First-principles data

[HSE06 on r²SCAN geometries] amorphous 2:3:1 indium-gallium-zinc oxide, O atom (bonded to 2 In and 2 Zn; 2.82 Å from the defect) at an O vacancy (charge 0; the missing O was bonded to 2 Ga and 1 Zn; nearest metals Ga at 1.5 Å, Zn at 1.8 Å, In at 2.5 Å, Ga at 3.0 Å and Zn at 3.2 Å) (remark: such values missed their lab check; a learned potential made the glass): ¹⁷O QCC (C_Q) = 4.79 MHz
[LAK on r²SCAN geometries] amorphous GaZnO_x (Ga/Zn = 5/1), O atom (of a hydroxyl; neighbours Ga at 1.89 Å (which has 4 O), Ga at 1.89 Å (3 O); H at 0.973 Å; 0.97 Å from the defect) at an O vacancy holding two H (charge +2; as one H on metal and a hydroxyl; the missing O was bonded to 3 Ga; nearest metals Ga at 1.8 Å, Ga at 2.0 Å, Ga at 2.2 Å, Ga at 3.1 Å and Zn at 3.6 Å) (remark: such values missed their lab check; a learned potential made the glass): ¹⁷O QCC (C_Q) = 7.86 MHz, asymmetry parameter η of the electric field gradient tensor = 0.64
[HSE06 on r²SCAN geometries] amorphous InGaO_x (In/Ga = 1/1), O atom (neighbours Ga at 1.92 Å (which has 5 O), Ga at 2.05 Å (4 O), In at 2.19 Å (6 O), In at 2.21 Å (4 O); 2.43 Å from the defect) at an O vacancy holding one H (charge +1; as H on metal; the missing O was bonded to 1 In and 2 Ga; nearest metals Ga at 1.6 Å, In at 2.1 Å, Ga at 2.1 Å, In at 3.5 Å and Ga at 3.7 Å) (remark: such values missed their lab check; a learned potential made the glass): ¹⁷O QCC (C_Q) = 1.06 MHz, asymmetry parameter η of the electric field gradient tensor = 0.48
[LAK on r²SCAN geometries] amorphous GaZnO_x (Ga/Zn = 1/1), O atom (bonded to 2 Ga and 1 Zn at 1.82 to 1.94 Å), defect-free, melt-quenched sample 8 (remark: such values missed their lab check; a learned potential made the glass): ¹⁷O QCC (C_Q) = 5.20 MHz
[DFT-r2SCAN] amorphous InGaO_x (In/Ga = 2/1), O atom (bonded to 2 In and 1 Ga; 2.02 Å from the defect) at interstitial H (charge +1; as a hydroxyl; nearest metals Ga at 2.6 Å, In at 2.7 Å, In at 2.8 Å, In at 2.8 Å and Ga at 3.1 Å) (remark: such values missed their lab check; a learned potential made the glass): ¹⁷O QCC (C_Q) = 4.03 MHz, asymmetry parameter η of the electric field gradient tensor = 0.71
[LAK on r²SCAN geometries] amorphous 10:1:1 indium-gallium-zinc oxide, O atom (bonded to 3 In; 3.93 Å from the defect) at an O vacancy (charge 0; the missing O was bonded to 4 In; nearest metals In at 1.8 Å, In at 2.0 Å, In at 2.4 Å, In at 2.7 Å and In at 3.9 Å) (remark: such values missed their lab check; a learned potential made the glass): ¹⁷O QCC (C_Q) = 2.92 MHz
[LAK on r²SCAN geometries] amorphous Ga2O3, O atom (bonded to 3 Ga; 2.74 Å from the defect) at an O vacancy holding two H (charge 0; as two H on metals; the missing O was bonded to 3 Ga; nearest metals Ga at 1.9 Å, Ga at 2.2 Å, Ga at 2.6 Å, Ga at 2.7 Å and Ga at 2.9 Å) (remark: such values missed their lab check; a learned potential made the glass): ¹⁷O QCC (C_Q) = 3.22 MHz
[HSE06 on r²SCAN geometries] amorphous In-Ga oxide (In:Ga = 1:5), O atom (bonded to 3 Ga; 2.96 Å from the defect) at an O vacancy holding one H (charge -1; as H on metal; the missing O was bonded to 1 In and 2 Ga; nearest metals Ga at 1.6 Å, In at 1.7 Å, Ga at 2.2 Å, Ga at 3.3 Å and In at 3.4 Å) (remark: such values missed their lab check; a learned potential made the glass; metals trap two of the electrons, and in HSE06 such forms are almost never as stable as charge +1; includes a lasting rearrangement of the glass): ¹⁷O QCC (C_Q) = 5.68 MHz
[DFT-r2SCAN] amorphous 2:1:2 indium-gallium-zinc oxide, O atom (bonded to 1 In, 1 Ga and 1 Zn; 3.07 Å from the defect) at interstitial H (charge -1; as a hydroxyl; nearest metals Zn at 2.4 Å, In at 2.5 Å, Zn at 2.6 Å, Zn at 3.0 Å and In at 3.0 Å) (remark: such values missed their lab check; a learned potential made the glass; it may ionize in a larger cell; metals trap two of the electrons, and in HSE06 such forms are almost never as stable as charge +1; includes a lasting rearrangement of the glass): ¹⁷O QCC (C_Q) = -3.64 MHz, asymmetry parameter η of the electric field gradient tensor = 0.87
[DFT-r2SCAN] amorphous 3:2:1 indium-gallium-zinc oxide, O atom (bonded to 2 In and 1 Zn; 2.46 Å from the defect) at interstitial H (charge -1; as H on metal; nearest metals In at 1.8 Å, In at 1.9 Å, In at 2.7 Å, In at 3.0 Å and Zn at 3.2 Å) (remark: such values missed their lab check; a learned potential made the glass; usually not the lowest form at this charge): ¹⁷O QCC (C_Q) = 2.75 MHz, asymmetry parameter η of the electric field gradient tensor = 0.28
[LAK on r²SCAN geometries] amorphous 1:4:1 indium-gallium-zinc oxide, O atom (bonded to 1 In, 2 Ga and 1 Zn; 2.58 Å from the defect) at an O vacancy holding one H (charge +1; as H on metal; the missing O was bonded to 1 In, 2 Ga and 1 Zn; nearest metals Ga at 1.8 Å, Zn at 2.1 Å, Ga at 2.3 Å, In at 2.4 Å and Ga at 3.5 Å) (remark: such values missed their lab check; a learned potential made the glass): ¹⁷O QCC (C_Q) = -2.62 MHz
[HSE06 on r²SCAN geometries] amorphous 1:3:2 indium-gallium-zinc oxide, O atom (bonded to 2 In and 1 Zn; 1.90 Å from the defect) at interstitial H (charge +1; as a hydroxyl; nearest metals Zn at 2.5 Å, Zn at 2.5 Å, In at 2.6 Å, In at 2.7 Å and In at 2.8 Å) (remark: such values missed their lab check; a learned potential made the glass): ¹⁷O QCC (C_Q) = 4.15 MHz
[LAK on r²SCAN geometries] amorphous 1:2:1 indium-gallium-zinc oxide, O atom (bonded to 1 In, 1 Ga and 1 Zn at 1.82 to 2.07 Å), defect-free, melt-quenched sample 5 (remark: such values missed their lab check; a learned potential made the glass): ¹⁷O QCC (C_Q) = 5.50 MHz
[LAK on r²SCAN geometries] amorphous InZnO_x (In/Zn = 5/1), O atom (bonded to 3 In and 1 Zn; 3.37 Å from the defect) at an O vacancy holding two H (charge +2; as one H on metal and a hydroxyl; the missing O was bonded to 3 In; nearest metals In at 2.0 Å, In at 2.1 Å, In at 2.3 Å, Zn at 3.4 Å and In at 3.6 Å) (remark: such values missed their lab check; a learned potential made the glass): ¹⁷O QCC (C_Q) = 1.92 MHz
[HSE06 on r²SCAN geometries] amorphous In-Ga-Zn oxide (In:Ga:Zn = 1:1:2), O atom (bonded to 2 In and 2 Zn; 3.96 Å from the defect) at interstitial H (charge -1; as H on metal; nearest metals Zn at 1.8 Å, Zn at 1.8 Å, Zn at 2.5 Å, Zn at 2.7 Å and In at 3.0 Å) (remark: such values missed their lab check; a learned potential made the glass; usually not the lowest form at this charge): ¹⁷O QCC (C_Q) = -2.28 MHz
[LAK on r²SCAN geometries] amorphous InGaO_x (In/Ga = 3/1), O atom (bonded to 3 In and 1 Ga at 1.98 to 2.48 Å), defect-free, melt-quenched sample 7 (remark: such values missed their lab check; a learned potential made the glass): ¹⁷O QCC (C_Q) = -3.94 MHz
[DFT-r2SCAN] amorphous InGaZnO4, O atom (bonded to 1 Ga and 2 Zn; to 1 In, 1 Ga and 2 Zn without the defect; 3.56 Å from the defect) at an O vacancy holding one H (charge -1; as H on metal; the missing O was bonded to 2 In and 1 Zn; nearest metals In at 1.8 Å, In at 1.9 Å, Zn at 2.2 Å, Ga at 2.8 Å and Ga at 3.0 Å) (remark: such values missed their lab check; a learned potential made the glass; the structure isn't a minimum in HSE06; it may ionize in a larger cell; metals trap two of the electrons, and in HSE06 such forms are almost never as stable as charge +1; the sign means little, as η is near 1): ¹⁷O QCC (C_Q) = 3.34 MHz, asymmetry parameter η of the electric field gradient tensor = 0.96
[DFT-r2SCAN] amorphous GaZnO_x (Ga/Zn = 1/2), O atom (bonded to 1 Ga and 2 Zn; to 2 Ga and 1 Zn without the defect; 1.80 Å from the defect) at an O vacancy with one H 3.8 Å away (charge -1; as H on metal; the missing O was bonded to 2 Ga and 1 Zn; the metals nearest to the vacant site are Zn at 1.7 Å, Ga at 1.8 Å, Zn at 2.1 Å, Zn at 2.4 Å and Zn at 2.8 Å) (remark: such values missed their lab check; a learned potential made the glass; metals trap two of the electrons, and in HSE06 such forms are almost never as stable as charge +1; the sign means little, as η is near 1): ¹⁷O QCC (C_Q) = 3.81 MHz, asymmetry parameter η of the electric field gradient tensor = 0.96
[LAK on r²SCAN geometries] amorphous InGaO_x (In/Ga = 1/2), O atom (bonded to 2 In and 2 Ga at 1.87 to 2.34 Å), defect-free, melt-quenched sample 5 (remark: such values missed their lab check; a learned potential made the glass): ¹⁷O QCC (C_Q) = -2.66 MHz
[DFT-r2SCAN] amorphous 1:3:6 indium-gallium-zinc oxide, O atom (bonded to 1 In, 1 Ga and 2 Zn; 3.21 Å from the defect) at an O vacancy (charge 0; the missing O was bonded to 2 Ga and 1 Zn; nearest metals Ga at 1.0 Å, Ga at 2.0 Å, Zn at 2.4 Å, Zn at 3.1 Å and Zn at 3.6 Å) (remark: such values missed their lab check; a learned potential made the glass; the sign means little, as η is near 1): ¹⁷O QCC (C_Q) = 2.79 MHz, asymmetry parameter η of the electric field gradient tensor = 0.99
[r²SCAN with semicore states] amorphous InZnO_x (In/Zn = 1/5), O atom (bonded to 4 Zn at 1.95 to 2.05 Å), defect-free, melt-quenched sample 4 (remark: such values missed their lab check; a learned potential made the glass): ¹⁷O QCC (C_Q) = 3.20 MHz
[DFT-r2SCAN] amorphous InZnO_x (In/Zn = 1/2), O atom (bonded to 1 In and 3 Zn; 3.79 Å from the defect) at interstitial H (charge -1; as a hydroxyl; nearest metals Zn at 2.3 Å, Zn at 2.5 Å, In at 2.6 Å, In at 2.6 Å and In at 2.8 Å) (remark: such values missed their lab check; a learned potential made the glass; it may ionize in a larger cell; metals trap two of the electrons, and in HSE06 such forms are almost never as stable as charge +1; includes a lasting rearrangement of the glass): ¹⁷O QCC (C_Q) = 1.31 MHz, asymmetry parameter η of the electric field gradient tensor = 0.86
[DFT-r2SCAN] amorphous 5:1:3 indium-gallium-zinc oxide, O atom (bonded to 1 Ga and 2 Zn; 3.61 Å from the defect) at an O vacancy holding one H (charge -1; as H on metal; the missing O was bonded to 4 In; nearest metals In at 1.7 Å, In at 1.8 Å, In at 2.2 Å, In at 2.4 Å and Zn at 3.2 Å) (remark: such values missed their lab check; a learned potential made the glass; it may ionize in a larger cell; metals trap two of the electrons, and in HSE06 such forms are almost never as stable as charge +1): ¹⁷O QCC (C_Q) = 5.27 MHz, asymmetry parameter η of the electric field gradient tensor = 0.46
[HSE06 on r²SCAN geometries] amorphous 2:1:3 indium-gallium-zinc oxide, O atom (bonded to 4 Zn; 2.95 Å from the defect) at an O vacancy holding one H (charge +1; as H on metal; the missing O was bonded to 1 In and 2 Zn; nearest metals Zn at 1.8 Å, In at 2.0 Å, Zn at 2.6 Å, Zn at 3.4 Å and Zn at 3.4 Å) (remark: such values missed their lab check; a learned potential made the glass; the sign means little, as η is near 1): ¹⁷O QCC (C_Q) = -1.11 MHz